DFT results

Q: What does DFT-HSE06 give for a platinum–carbon defect pair (Pt_Si–Cᵢ) in diamond cubic silicon (charge +1, spin 1/2, about Cs symmetry, nucleus: Si with 4 Si at 2.34 to 2.37 Å, 3.43 Å from the atom with the most spin, mean of 2 alike)?
A: The net spin within the atom's Voronoi cell is 0.028 electrons, the s-orbital spin population in the atom's PAW sphere is 0.003 electrons and the Np↑ − Np↓ in the atom's PAW sphere is 0.010 electrons.

Task: estimate the harmonic transition-state theory on RPBE//rev-vdW-DF2 result for the reaction Al(CH3)(Cp)* → Al(CH3)* + (Cp)* on Al/Co-terminated CoAl(110) (remark: may include the slab's own magnetism).
Answer: 200 °C forward rate constant, log10(k/s⁻¹) 9.3, 300 °C forward rate constant, log10(k/s⁻¹) 10.0, 400 °C forward rate constant, log10(k/s⁻¹) 10.6 and log10 of the reverse rate coefficient in s⁻¹ per surface site at 300 °C, for unit coverages of the reacting species 9.0

Q: What does rev-vdW-DF2 give for AlH(CH₃)(ads) → Al(CH₃)(ads) + H(ads) on RhAl(110) with mixed Al/Rh termination?
A: The dTS(Al-H), breaking bond is 2.54 Å, the TS imaginary mode frequency with a frozen slab (absolute value) is 305 cm-1 and the net adsorbate charge at the transition state from Bader analysis is 0.92 e.

Q: What does r2SCAN+rVV10 give for one aluminum atom on an unsupported 1H-MoTe₂ monolayer with a pair of tellurium vacancies stacked directly above one another in the two faces (remark: this method missed its lab check)?
A: The binding energy at the global-minimum site with respect to the free atom, positive if bound is 3.58 eV, the formation energy at the most stable site, referenced to bulk Al is 0.15 eV and the lowest-energy-site energy with respect to an adatom on the pristine monolayer is -2.12 eV.

Q: What does r2SCAN+rVV10 give for the reaction MoO2Cl2 → MoOCl2* + O* (dissociative adsorption) on Al(111) surface, no adsorbates or surface termination groups (1.10 nm² cell) (remark: other bonds change too; the saddle covers only a later part of the step)?
A: The zero-point vibrational energy (ZPVE) correction to the TS energy, relative to the separated reactants is 0.01 eV.

Task: estimate the PBE0-D3(BJ)/SMD//B3LYP-D4 result for Ge–H bond oxidation in GeF₃-H by aqueous H₂O₂ (3 further explicit waters, etchant at 1 mol/L, multistep oxidation) (remark: this method missed its lab check; ωB97M-V's barriers for Ge and SiGe are far above those from measured etch rates).
Answer: Gibbs free energy barrier at 25 °C (largest rise from the reactants or any preceding minimum) 100.5 kJ/mol and per-bond log10 TST rate (rate in s⁻¹) for 1 M etchant at T = 25 °C -4.8

Task: estimate the scalar-relativistic Hartree-Fock result for an isolated pair of neutral Rb and La atoms (lowest electronic state found, head-on collision, by centre-of-mass energy) (remark: not checked against measurements).
Answer: r_min at 1000 eV 0.702 Å and r_min at 3000 eV 0.4964 Å

Q: What does r2SCAN-D4//ωB97X-D3(BJ) give for the gas-phase ion-pair formation e⁻ + ZrCp(NMe2)3 → Zr(NMe2)3⁺ + Cp⁻ + e⁻ (remark: not checked against measurements)?
A: The thermochemical threshold Eth(0 K) is 7.33 eV.

Q: What does LC-ωPBE-D3(BJ)/SMD//B3LYP-D4 give for the aqueous cleavage of the Ge-H bond of GeH(SiH3)2-H (a cluster model of SiGe) by water (3 further explicit waters, in pure water, direct path with no adduct) (remark: this method missed its lab check)?
A: The free energy of the pre-reaction complex with respect to the isolated reactants at 25 °C is 20.6 kJ/mol, the free energy change at 25 °C from the separate reactants to the transition state for Ge-O bond making, Ge-H bond breaking and 4 H transfers is 189.1 kJ/mol and the relative Gibbs energy of the post-reaction complex (25 °C, separated reactants as zero) is 30.9 kJ/mol.

Task: estimate the r2SCAN-D4//ωB97X-D3(BJ) result for the reactant complex of the gas-phase protolysis MoCl4 + (CH3)2NNH2 → Mo(CH3N(CH3)NH)Cl3 + HCl (triplet) (remark: not checked against measurements).
Answer: H − H(separated reactants) at 298 K -108.3 kJ/mol

Q: What does CCSD(T)//ωB97X-D3(BJ) give for the gas-phase dissociative ionization e⁻ + SiH2(tBu) → SiH2 + tBu⁺ + 2 e⁻ (remark: not checked against measurements)?
A: The thermochemical threshold Eth(0 K) is 9.17 eV.

Q: What does DFT-r2SCAN give for a Zn atom (bonded to 4 O at 1.95 to 2.06 Å) in amorphous In-Ga-Zn oxide (In:Ga:Zn = 5:1:6) (defect-free, quenched sample 4) (remark: such values missed their lab check; a learned potential made the glass)?
A: The ⁶⁷Zn quadrupole coupling constant (C_Q) is -20.1 MHz and the η (EFG) is 0.28.

Task: estimate the RPBE on rescaled rev-vdW-DF2 geometries result for substitutional Pt at the Ni site 3.8 Å below the Si-terminated NiSi₂(111) surface (remark: the same calculation in rev-vdW-DF2 missed its lab check on pure metals).
Answer: substitution energy ΔE_sub (Pt source: solid Pt, Ni sink: bulk ferromagnetic Ni) -0.13 eV

Q: What does r2SCAN + spin-orbit coupling + Boltzmann transport with a constant relaxation time give for TaSe3 [P21/m] (r2SCAN structure, axes b < a < c) (remark: the same calculation in r2SCAN missed its lab check on Hall coefficients for a constant mean free path; without dispersion, so weakly bound layers or chains may lie too far apart; its Fermi surface is small, so slight doping could change this greatly; the mean Hall coefficient's sign depends on the scattering that is assumed; so anisotropic that a polycrystal's value can lie far from the mean)?
A: The ordinary ⟨RH⟩ (295 K, B → 0, orientation average) is -41.4 ×10⁻¹⁰ m³/C.

Task: estimate the transition-state theory on r2SCAN+rVV10 result for the reaction [C7H17NO2Si]H* + Ru(EtCp)2 → [C7H17NO2Si]Ru(EtCp)* + EtCpH (Ru(EtCp)2 = bis(ethylcyclopentadienyl)ruthenium) at a full inhibitor layer of (3-aminopropyl)triethoxysilane (bound by APTES + H* → SiC7H18NO2* + C2H6O; 1.4 per nm²), less one molecule per cell, on amorphous SiO₂ with 4.1 OH/nm² (1.45 nm² cell, gas at 10 Pa) (remark: not checked against measurements; an unconfirmed saddle; one patch of a glass that a learned potential made; the slab has a lower form; with estimated vibrations).
Answer: log10 of the first-order pre-exponential factor for reaction of the adsorbed species in s⁻¹ at 250 °C 11.1 and log k (base 10, k in s⁻¹) for the surface reaction from the adsorbed state at 250 °C -17.7

Task: estimate the HSE06 on r2SCAN geometries result for an O atom (bonded to 2 Ga and 1 Zn; 2.84 Å from the defect) at an O vacancy (charge +2; the missing O was bonded to 3 Ga; nearest metals Ga at 2.2 Å, Ga at 2.2 Å, Ga at 2.8 Å, Ga at 3.3 Å and Zn at 3.4 Å) in amorphous Ga-Zn mixed oxide with a molar Ga-to-Zn ratio of 2:1 (remark: such values missed their lab check; a learned potential made the glass; includes a lasting rearrangement of the glass).
Answer: oxygen-17 quadrupolar coupling C_Q 5.81 MHz

Task: estimate the DFT-PBEsol result for CsCl-type YRh (r2SCAN structure).
Answer: product of bulk resistivity and electron mean free path, ρ₀λ, for constant mean free path 15.0 ×10⁻¹⁶ Ω m²

Q: What does DFT-r2SCAN give for CaF2 [Fm-3m] (fluorite-type structure, in tension along [111], other stresses relaxed) (remark: on a k-mesh that may miss the band edges; past the first instability in r2SCAN)?
A: The calculated E_gap (tensile strain = 12.5%) is 7.83 eV, the calculated E_gap (tensile strain = 15%) is 7.80 eV, the calculated E_gap (tensile strain = 17.5%) is 7.77 eV and the calculated E_gap (tensile strain = 20%) is 7.72 eV.

Q: What does HSE06 on r2SCAN geometries give for an O atom (bonded to 2 In, 1 Ga and 1 Zn; 3.39 Å from the defect) at an O vacancy holding one H (charge -1; as H on metal; the missing O was bonded to 2 In and 2 Zn; nearest metals Zn at 1.6 Å, In at 1.9 Å, Zn at 2.3 Å, In at 2.8 Å and Zn at 3.5 Å) in In-Ga-Zn oxide (amorphous, 1:1:2 metal atomic ratio) (remark: such values missed their lab check; a learned potential made the glass; metals trap two of the electrons, and in HSE06 such forms are almost never as stable as charge +1)?
A: The oxygen-17 quadrupolar coupling C_Q is 4.66 MHz.

Q: What does r2SCAN on r2SCAN+rVV10 geometries give for a Mo atom (in ClMo; bonded to Cl, and to 4 Mo of the surface) of reacted MoCl5 (split into ClMo (on Mo) and 4 × Cl (on Mo)) on adsorbate-free Mo (110) facet (coverage 0.89 per nm²) (remark: other products may be lower)?
A: The Bader atomic charge q(Mo) in the electronic ground state is 0.49 e, the QTAIM charge of Mo in the presence of the core hole, including the hole's charge is 0.08 e and the increase in the adsorbate's Bader electron population with the core hole (an overestimate of the charge transfer) is 1.35.

Q: What does rev-vdW-DF2 give for the reaction 1/4 CoSi(s) + SiHCl3(g) → 1/4 CoSi2(s) + 3/4 SiCl4(g) + 1/2 H2(g) (remark: not checked against measurements)?
A: The ΔEel for the reaction is -0.05 eV, the ΔrG at 200 °C, pi = 1 bar for every gas is -0.12 eV, the ΔrG at 300 °C, pi = 1 bar for every gas is -0.13 eV and the ΔrG at 400 °C, pi = 1 bar for every gas is -0.14 eV.

Task: estimate the scalar-relativistic r2SCAN result for a neutral Se atom interacting with a second neutral Se atom in vacuum (lowest electronic state found, the interaction energy over the bare nuclei's repulsion) (remark: not checked against measurements).
Answer: ratio of the interatomic potential to the unscreened nuclear Coulomb repulsion at 2 Å -0.000415

Q: What does B3LYP-D4/C-PCM with 12 explicit outer waters give for aqueous [B(C4H4O6)(OH)] (trigonal planar, singlet, ligand bound by 2 alcohol O, protonated at carboxyl O ×2; ligand, in any protonation state: L-tartrate)?
A: The mean bond length from B to the ligand's alcohol O is 1.386 Å, the B–O(H) bond length (avg.) is 1.342 Å, the number of H-bonds donated by the solute to the outer waters is 3 and the number of H-bonds accepted by the solute from the outer waters is 6.

Task: estimate the RPBE result for bulk diffusion of cobalt in bcc niobium (remark: the same calculation in r2SCAN missed its lab check).
Answer: activation energy of diffusion, Ea, with any defect formation energy included 2.07 eV

Task: estimate the HSE06 ΔSCF result for a Si atom (bonded to 1 Cl at 2.07 Å and 3 Si at 2.30 to 2.37 Å; bonded to the added Cl; 0.9 Å into the Si from the interface) at a Si dangling bond (backed by three Si, a centre of the Pb family) with added Cl (charge 0; 0.2 Å into the Si from the interface) in a stack of atomistic model 3 of SiO₂ on the (001) surface of silicon (remark: atoms' shifts narrowly missed their lab check; one small model of the interface; the frozen core made Si's shifts 12% too large in test molecules).
Answer: Si 2p binding energy shift with respect to the average in the interior of defect-free silicon 0.71 eV

Task: estimate the DFT-HSE06 result for a Hf atom (bonded to 5 O at 1.93 to 2.11 Å; 4.5 Å from the defect's centre; 1.5 Å into the amorphous HfO2 from the interface) at an O vacancy with added H (charge +1; 0.4 Å into the amorphous HfO2 from the interface) in a stack of non-crystalline HfO₂ layer over a non-crystalline In₃GaZn₂O₈ underlayer (remark: one small model of the interface; atoms move off their sites; the passivant doesn't stay bonded at the defect).
Answer: IAO-derived net atomic charge q(Hf) in the ground state 1.46 e

Q: What does DFT-r2SCAN give for InAs (F-43m) with Be on 3.7% of the In sites (6.6×10²⁰ cm⁻³) (periodic array of neutral dopants, at the undoped r2SCAN+rVV10 lattice, no spin-orbit coupling) (remark: not checked against measurements)?
A: The ΔEV on doping (host-core aligned) is 0.028 eV, the Bloch spectral weight of the VB edge is 98 %, the percentage contribution of beryllium to the valence band maximum (VBM) is 0.3 %, the conduction-band shift ΔEc relative to the undoped crystal, aligned at the host cores is 0.076 eV, the Bloch character retained by the conduction band edge is 99 % and the CBM weight on Be is 1.1 %.

Task: estimate the rev-vdW-DF2 result for Ti(N(CH3)2)(NH2) adsorbed on N/Ti-terminated TiN(100).
Answer: shortest Ti–N bond length between adsorbate and surface 1.88 Å, shortest bond from adsorbate Ti to surface Ti 2.87 Å, shortest N–Ti bond length between adsorbate and surface 2.26 Å, longest titanium-nitrogen bond length in the adsorbate 2.07 Å and d(C–N) in the adsorbate 1.47 Å

Q: What does DFT-r2SCAN give for a Zn atom (bonded to 4 O; 3.91 Å from the defect) at an O vacancy holding one H (charge +1; as H on metal; the missing O was bonded to 1 Ga and 2 Zn; nearest metals Ga at 1.7 Å, Zn at 2.2 Å, Zn at 2.3 Å, Ga at 3.2 Å and Ga at 3.4 Å) in amorphous form of InGaZnO₄ (remark: such values missed their lab check; a learned potential made the glass)?
A: The ⁶⁷Zn quadrupole coupling constant (C_Q) is 16.2 MHz and the η (EFG) is 0.88.

Q: What does RPBE give for a 4-atom Mo cluster on W(110) (unreacted with the surface) (remark: the same calculation in r2SCAN+rVV10 missed its lab check)?
A: The energy of the heaped or upright form less the flat-lying form is 2.25 eV.

Task: estimate the r2SCAN ΔSCF result for nitrogen in an interstitial position (Nᵢ) in sapphire (aluminum oxide) (charge +3, atom: Al with 6 O at 1.82 to 2.17 Å and 1 N at 2.19 Å, 2.2 Å from the defect) (remark: such values missed their lab check, which had only other elements; metastable, as the same atoms form a lower defect).
Answer: EB(Al 2p) − EB(Al 2p, perfect crystal) 1.55 eV, Al 2p initial-state CLS vs. defect-free bulk 1.57 eV and screening contribution to the Al 2p binding-energy shift with respect to the pristine crystal -0.02 eV

Task: estimate the r2SCAN+rVV10 on rescaled r2SCAN geometries result for Cl trapped at a vacancy of Si in RuSi [Pm-3m] (remark: not checked against measurements; the small cell strains the interstitial, raising its energy).
Answer: common logarithm of the vacancy content per matrix atom that puts half of the Cl in Cl–vacancy complexes at 100 °C -69.9, common logarithm of the vacancy content per matrix atom that puts half of the Cl in Cl–vacancy complexes at 400 °C -38.8 and common logarithm of the vacancy content per matrix atom that puts half of the Cl in Cl–vacancy complexes at 800 °C -24.5